wurtzite aluminum nitride (space group P6_3mc), +0.8% uniaxial strain along [11-20] by PBE => calculated smallest valence-to-conduction band gap at the same k-point 4.108 eV [observed: unstrained AlN (P63mc): band gap = 6.0 eV (direct)]
yttrium(III) selenide (space group Pnma), +2% biaxial strain in the (001) plane by rev-vdW-DF2 => calculated smallest valence-to-conduction band gap at the same k-point 0.397 eV
Sr3PCl3 (space group Pm-3m) by GW (G0W0@PBE) => calculated smallest valence-to-conduction band gap at the same k-point 2.842 eV
cubic perovskite lanthanum aluminate, +1.6% biaxial strain in the (001) plane by PBE => calculated smallest valence-to-conduction band gap at the same k-point 3.400 eV [observed: unstrained LaAlO3 (perovskite, R-3c): band gap = 5.6 eV]